First-principles data

Nb2TiC2 (C2/c, no. 15), P atom occupying a C lattice site, 1 in 12
functional: DFT (r2SCAN)
density of states within about 0.4 eV of the Fermi level: 0.512 states/eV per atom

ordered In1.5Al2.5N3P (P3m1, no. 156), Mg atom occupying an Al lattice site (site 2 of 5), 1 in 15
functional: rev-vdW-DF2
density of states within about 0.4 eV of the Fermi level: 0.083 states/eV per atom